## defect chalcopyrite HgGa2S4 (I-4), -1% axial strain in the [001] direction
PBEsol results
lowest optical phonon at the zone centre (negative if imaginary): 58.85 cm⁻¹
mean electronic relative permittivity: 6.919
long-wavelength refractive index (mean over directions): 2.630
observed: unstrained HgGa2S4 (I-4): refractive index 2.477 (single crystal, at 1076 nm, in the basal plane)

## SrCN2 (R-3m)
AM05 results
remark: doubtful
density of states within about 0.2 eV of the Fermi level: 0.117 states/eV per atom

## CsMnSnO4 (Pna21)
PBE+U results
lattice constant a: 9.297 Å
lattice constant b: 10.52 Å
lattice constant c: 5.949 Å

## TiTaWMo (Cmm2), (010) biaxial strain, ε = -0.8%
LDA results
longest distance from Ta to its first shell of neighbours: 2.769 Å
strain normal to the (010) plane: 0.907 %